{"formula": "monoclinic hafnium dioxide", "sg": "No. 14", "case": "Cu in an interstitial position complexed with substitutional Sn on the Hf site (Cu_i–Sn_Hf), charge +3, atom: O with 1 Cu at 1.83 Å, 2 Hf at 2.18 to 2.20 Å and 1 Sn at 2.29 Å, 1.8 Å from the defect", "xc": "HSE06 ΔSCF on r²SCAN geometries", "remark": "such values missed their lab check", "oxygen 1s core-electron binding energy minus its value at the same site in the defect-free lattice [eV]": 1.59, "O 1s core-level shift with respect to the site-averaged pristine bulk value [eV]": 1.34}